DFT results

intermetallic TaMo$_2$ (space group P4/mmm, tetragonal), neutral V$_\text{Mo}$ defect (next to 8 Mo), 24-atom cell, Ta-rich by PBEsol -> E$_{form}$ 4.24 eV
Cs4Ti3S14 (space group C2/c), Nb substituting for Ti (8-fold site), 1 in 6 by TPSSh -> calculated largest spacing between adjacent energy levels near the Fermi level 1.158 eV, calculated HOMO-LUMO energy gap ΔE$_{HL}$ 0.920 eV, total spin magnetic moment of the cell 1 μ_B, highest spin moment of any atom 0.597 μ_B
rubidium rhodium fluoride Rb$_3$RhF$_6$ (space group P$\bar{3}$m1, trigonal) by HSE06 -> ρ 3.378 g cm⁻³, mean nearest-neighbour distance 2.225 Å, lattice constant a 6.232 Å, unit cell dimension c 6.916 Å, average nearest-neighbor distance for fluorine atoms 1.981 Å
M-type LuTaO4 (space group C2/c), P substituting for O (4-fold site), 12.5% P by HSE06 -> calculated largest spacing between adjacent energy levels near the Fermi level 1.065 eV, calculated HOMO-LUMO energy gap ΔE$_{HL}$ 0.000 eV
silver gold chloride AgAuCl$_4$, neutral V$_\text{Cl}$ defect (1-fold site) in a sheet, 36-atom cell, from the pure elements by r2SCAN+D3(BJ)-ATM (remark: doubtful: it includes the strain energy of another functional's geometry) -> E$_{form}$ 1.71 eV
intermetallic Ti$_2$Au (space group I4/mmm, tetragonal), neutral V$_\text{Ti}$ defect, 27-atom cell, Ti-rich by r2SCAN -> E$_{form}$ 2.91 eV
intermetallic Ru$_2$CuAl$_3$ (space group P4/nmm, tetragonal), (100) surface, 8.5 Å film by r2SCAN -> specific surface energy 1.97 J/m²
lanthanum iridium telluride La$_6$IrTe$_2$ (space group P31m, trigonal), neutral V$_\text{Te}$ defect, 27-atom cell, from the pure elements by PBEsol -> E$_{form}$ 4.34 eV
sodium mercury lead antimonide NaHgPbSb (space group F$\bar{4}$3m, cubic), Bi$_\text{Sb}$ defect, 1 in 8 by r2SCAN+rVV10 -> ΔE$_{sub}$ -0.02 eV
indium aluminum phosphide In$_2$AlP$_3$ (space group Cmc2$_1$, orthorhombic), (110) surface, 11.9 Å film by MACE-MPA-0 (machine-learned potential) -> specific surface energy 0.58 J/m²
Ag7Cu2 (space group P-1) by r2SCAN -> formation energy per atom 0.07 eV/atom
intermetallic SrAg$_3$Ga$_2$ (space group C2/m, monoclinic), (110) surface, 4.1 Å film by PBEsol -> specific surface energy 0.93 J/m²
Nb2V2B3 (space group C2/m) by r2SCAN -> formation energy per atom -0.44 eV/atom
intermetallic AuAgIn$_4$ (space group P4/mmm, tetragonal), (101) surface, 3.8 Å film by r2SCAN+SOC (remark: doubtful) -> vacuum work function 4.01 eV
HfGeO$_4$ (space group Cmmm, orthorhombic), (010) surface, 6.6 Å film by HSE06@PBE -> electron affinity 4.92 eV
rubidium lithium arsenide Rb$_2$LiAs (space group Cmcm, orthorhombic) by OFR2 (remark: doubtful) -> harmonic mean of the directional hole effective masses 2.950 m_e